Computed values

aqueous cleavage of the Si-N bond of Si(OPO(OH)2)(OH)2-NHSiH3 (a cluster model of nitride in phosphoric acid) by OH⁻, microsolvated by 3 extra waters, 1 mol/L etchant, associative route | LC-ωPBE-D3(BJ)/SMD//B3LYP-D4 (remark: this method missed its lab check; the change with temperature is unreliable; ωB97M-V's Si-N barriers are far below those from measured etch rates) | log10 of the Eyring rate per bond in s⁻¹ (80 °C, 1 mol/L of etchant) 4.8
Σ7 (111) twist grain boundary in fcc Rh | r²SCAN | radius of the largest interstitial hole, to the nearest nucleus 1.92 Å
polar o-HfO2 co-doped with cation-site Nb (6.25%) and anion-site N (3.12%), σ = 0, Hf30Nb2O62N2 SQS (one configuration), monodomain, direction 1 = longest axis, direction 3 = +P defined from the fluorite structure | GGA-PBEsol (remark: not checked against measurements) | piezoelectric constant d33 -1.6 pm/V | piezoelectric constant d31 -3.5 pm/V | piezoelectric constant d32 -2.2 pm/V | piezoelectric constant d15 -3.5 pm/V | piezoelectric constant d24 8.5 pm/V | piezoelectric constant d33,f of a clamped film (along c) -3.34 pm/V
dissociation of adsorbed C2H2 into adsorbed CHC and H on O-precovered Mo(110) (10.7 O atoms per nm²), surface cell area 1.12 nm² | r²SCAN+rVV10//rev-vdW-DF2 (remark: the same calculation in rev-vdW-DF2 missed its lab check on clean surfaces' barriers; the layer rearranges into a lower form than its reference; the layer has a lower arrangement that the search missed; the layer rearranges into a higher form than its reference, and a lower one may exist) | reverse activation barrier from the separately adsorbed products 0.96 eV
beta-Ga2O3 [C2/m], C on O's site, on the O site with 3 Ga neighbours at a mean 1.87 Å, net spin 1 μB at charge +1 and 0 μB at charge 0 | r²SCAN + one-dimensional multiphonon theory with HSE06 coupling (remark: one charge is never the lowest (negative U); other routes probably dominate; such values missed their lab check badly, and real capture can be far faster) | direct multiphonon capture cross-section at 300 K (electron capture at charge +1) 1.4e-16 cm²
gas-phase dissociative ionization e⁻ + TiCp2Cl2 → TiCp2Cl⁺ + Cl + 2 e⁻ | r²SCAN-D4//ωB97X-D3(BJ) (remark: not checked against measurements) | thermochemical threshold energy at 0 K 9.97 eV
alpha-quartz silica, pair made of a vacancy on the oxygen sublattice and a vacancy on the oxygen sublattice (VO–VO), charge -1, spin 1/2, about C2 symmetry, nucleus: O with 2 Si at 1.60 to 1.68 Å, 3.83 Å from the atom with the most spin, mean of 2 alike | r²SCAN on HSE06 geometries (remark: in a test radical the isotropic part was over 25% off the all-electron value) | isotropic ¹⁷O hyperfine coupling a -52.2 MHz | axial ¹⁷O hyperfine coupling b (A∥ = a + 2b) -7.38 MHz
gas-phase reaction Ir(triaz)3 → Ir(triaz)2 + triaz, triaz: 1,3-diisopropyltriazenido | PBE0-D3(BJ) (remark: not checked against measurements) | bond dissociation enthalpy at 298 K 281.9 kJ/mol | reaction entropy at 298 K and 1 bar 245 J/(mol K)
amorphous InGaZnO4, In atom (neighbours O at 2.06, 2.06, 2.11 and 2.14 Å; nearest metal Ga at 3.02 Å; 2.18 Å from the defect) at an O vacancy (charge +1; the missing O was bonded to 3 In; nearest metals In at 1.9 Å, In at 2.0 Å, In at 2.2 Å, Zn at 3.1 Å and In at 3.2 Å) | HSE06 on r²SCAN geometries (remark: not checked against measurements; a learned potential made the glass; it may ionize in a larger cell; this method's Ga and In couplings were 30 to 70% too small in two measured radicals; the isotropic part lacks core polarization; this form is never the stable one in HSE06) | isotropic ¹¹⁵In hyperfine coupling 262 MHz | principal ¹¹⁵In hyperfine value (smallest in size) 252 MHz | principal ¹¹⁵In hyperfine value (middle in size) 254 MHz | principal ¹¹⁵In hyperfine value (largest in size) 280 MHz
a-Al2O3 (7.2 OH/nm²), reaction [C4H10O3P]* + Mo(CO)6 → [C4H10O3P]Mo(CO)5* + CO at a full inhibitor layer of butylphosphonic acid (bound by BuPO3H2 + OH* → PC4H10O3* + H2O; 5.4 per nm²), less one molecule per cell,, 1.11 nm² surface unit cell, gas-phase pressure of 10 Pa | transition-state theory on optB88-vdW//r²SCAN+rVV10 (remark: not checked against measurements; no saddle was found; one patch of a glass that a learned potential made; the products lie above the transition state; the reference layer relaxed to a lower form; the slab has a lower form; with estimated vibrations) | log10 of the net rate per site in s⁻¹, ignoring competing reactions (150 °C) -13.9 | log10 of the net rate per site in s⁻¹, ignoring competing reactions (250 °C) -11.2 | log10 of the net rate per site in s⁻¹, ignoring competing reactions (350 °C) -9.4
indium phosphide (InP), substitutional cobalt impurity at the indium site (CoIn), defect charge -1, spin moment 3 μB, concentration 1·10²⁰ cm⁻³, neglecting scattering by free electrons and holes | HSE06 (partly with r²SCAN force constants) + T-matrix and Boltzmann transport (remark: the same calculation in r2SCAN missed its lab check on dopants that give free carriers; the defect's scattering is probably a little low; leaves out scattering by the defect's spin or reorientation) | reduction of the lattice thermal conductivity at 300 K 42 % | added thermal resistivity at 300 K 10 m K/kW
the aqueous cleavage of the Si-N bond of Si(CH2SiH3)(OH)2-NHSiH3 (a cluster model of SiCN) by water (helped by H3PO4), 3 further explicit waters, etchant at 1 mol/L, associative path | B3LYP-D4/C-PCM (remark: this method missed its lab check; ωB97M-V's Si-N barriers are far below those from measured etch rates) | Gibbs energy rise at 25 °C (between the two points that set ωB97M-V's barrier) 42.9 kJ/mol
the gas-phase dissociation SiEtCl3 → SiCl3 + C2H5 | ωB97M-V//ωB97X-D3(BJ) (remark: not checked against measurements) | bond dissociation energy at 0 K 3.93 eV
diffusion of the interstitial O along the Σ5 (310)[001] symmetric tilt grain boundary in CsCl-type IrAl | GGA-PBEsol (remark: not checked against measurements) | migration barrier (along [001]) 0.73 eV | migration barrier (along [1-30]) 3.32 eV | migration barrier in the easiest direction minus the bulk's 0.44 eV | migration barrier in the easiest direction minus the bulk's, plus the segregation energy -2.48 eV
Si40C44H60 model of a-SiC:H at 42 at% H, one Ne atom | rev-vdW-DF2 on r²SCAN+rVV10 geometries (remark: not checked against measurements; the glass is a bond-switching model) | solution energy at the lowest site (from the free gas, negative if bound, median over 5 cells) -0.04 eV
interstitial C at the asymmetric 52.2° grain boundary (3 -4 0)/(2 -11 10) (Σ75) in fcc Cu, site ranked 24 of 70 from the most stable by a learned potential, 1.04 solute atoms per nm² | LAK + Landauer transport (remark: the same calculation in r2SCAN missed its lab check on pure metals' clean boundaries) | specific resistance added to the clean boundary's 0.113 fΩ m² | specific resistance 0.314 fΩ m² | mean electron reflection probability 26.8 % | Landauer conductance per area 0.8534 ×10¹⁵ S/m²
Si0.5Ge0.5(100)-(2×1) slab with one Cl adsorbed on each atom of the surface dimers, Ge2H6 adsorbed, 1.22 nm² supercell | optB88-vdW//r²SCAN+rVV10 (remark: not checked against measurements; a lower, reacted state exists; one random arrangement of the alloy) | molecular adsorption energy (negative if bound) -0.34 eV
a-In–Ga–Zn–O with cation ratio In:Ga:Zn = 4:2:3, O atom (bonded to 3 In; to 4 In without the defect; 2.94 Å from the defect) at interstitial H (charge -1; as a hydroxyl; nearest metals In at 2.6 Å, In at 2.8 Å, Zn at 2.8 Å, In at 2.9 Å and Zn at 3.0 Å) | r²SCAN (remark: such values missed their lab check; a learned potential made the glass; it may ionize in a larger cell; metals trap two of the electrons, and in HSE06 such forms are almost never as stable as charge +1; the sign means little, as η is near 1) | quadrupole coupling C_Q of ¹⁷O 4.67 MHz | field-gradient asymmetry η 0.98
gas-phase reaction Sn(NEt2)2 → Sn(NEt2) + NEt2 | r²SCAN-D4//PBE0-D3(BJ) (remark: not checked against measurements) | bond dissociation enthalpy at 298 K 221.8 kJ/mol
Br + Ta system (two neutral atoms in free space), lowest-energy spin-unrestricted solution found | scalar-relativistic r²SCAN | net number of unpaired spins (0.8 Å apart) 0.00 | net number of unpaired spins (0.9 Å apart) 0.00 | net number of unpaired spins (1 Å apart) 0.00 | net number of unpaired spins (1.1 Å apart) 0.00 | net number of unpaired spins (1.2 Å apart) 2 | net number of unpaired spins (2 Å apart) 4
InCl2Br → InClBr + Cl (gas phase) | PBE0-D3(BJ)//ωB97X-D3(BJ) (remark: not checked against measurements) | bond dissociation energy at 0 K 3.57 eV
an extra Li atom in amorphous SnO2, Fermi level at mid-gap | r²SCAN (remark: not checked against measurements; a learned potential made the glass) | most stable charge state 1 e
an extra Ga atom in organosilicate glass (SiCOH) with one methyl group to each Si, charge +1, mean over cells | HSE06 on r²SCAN geometries (remark: not checked against measurements; the glass is a bond-switching model) | barrier to migrate 10 Å from its lowest site 0.82 eV
the aqueous cleavage of the Si-O bond of Si(OSiH3)2F-OSiH3 (a cluster model of SiO2) by HF with H3PO4, 3 further explicit waters, etchant at 1 mol/L, its parts already together, an alternative to the lowest path found, associative path | LC-ωPBE-D3(BJ)/SMD//B3LYP-D4 (remark: this method missed its lab check) | Gibbs energy barrier at 25 °C (largest rise from the reactants or any minimum reached first) 62.5 kJ/mol
free-standing (001) slab of tetragonal (P42/nmc) HfO2 with 6 cation layers, orientation given for a 3.6 × 3.6 × 5.2 Å bulk cell, 1×2 slab cell, adsorbate-free | r²SCAN+rVV10 (remark: not checked against measurements; it may have no barrier to the lower form; only metastable; the k-mesh can miss a band edge) | ionisation energy (mean of both faces) 7.68 eV | electron affinity (mean of both faces) 3.48 eV | computed band gap (counting any surface states) 4.21 eV
C5HF6O2⁻ binding to [Fe(H2O)6]³⁺ in water to give [Fe(C5HF6O2)(H2O)4]²⁺ with release of 2 H2O, ligand, in any protonation state: hexafluoroacetylacetonate | ωB97M-V/SMD//B3LYP-D4 with 12 explicit outer waters (remark: this method missed its lab check; the method's mean absolute error on like measurements is 1.8 log units) | log10 of the binding constant at 25 °C 4.6 | standard Gibbs energy of reaction at 25 °C -26.1 kJ/mol
CH3N(CH3)CH2CN(CH3)CH3/Co(0001) adsorption system | rev-vdW-DF2 (remark: this method missed its lab check) | formation energy (against CH4(g), NH3(g) and H2(g)) 4.96 eV
HCO adsorbed on Al/Ni-terminated NiAl(110) | rev-vdW-DF2 (remark: this method missed its lab check) | formation energy (against CH4(g), H2O(g) and H2(g)) 1.67 eV
HfO2 layer on the (0001) surface of GaN, N atom (bonded to 4 Ga at 1.93 to 1.95 Å; 6.2 Å into the GaN from the interface at the N face (000-1) of GaN) in a stack | HSE (remark: one small model of the interface) | intrinsic-atomic-orbital (IAO) charge of N (ground state) -0.86 e
TaI5 + SiH2Cl2 → Ta(SiHCl2)I4 + HI (silylation, gas phase) | ωB97X-D3(BJ) | activation entropy at 298 K and 1 bar (from separated reactants, singlet path) -180.8 J/(mol K) | zero-point contribution to the activation enthalpy (from separated reactants, singlet path) -3.3 kJ/mol
CH3NCCH2 on CsCl-type RuSi(110) terminated by both Ru and Si | rev-vdW-DF2 (remark: this method missed its lab check on binding energies) | harmonic free energy of adsorption at 10 Pa (200 °C) -0.35 eV | harmonic free energy of adsorption at 10 Pa (300 °C) -0.05 eV | harmonic free energy of adsorption at 10 Pa (400 °C) 0.25 eV
gaseous MgCp(SMe)⁺, doublet, cation of: (cyclopentadienyl)(methanethiolato)magnesium | ωB97X-D3(BJ) | shortest Mg-C distance (center to ligand) 2.237 Å | longest Mg-C distance (center to ligand) 2.248 Å | Mg-S distance 2.461 Å | Cp-Mg-S angle 169 degrees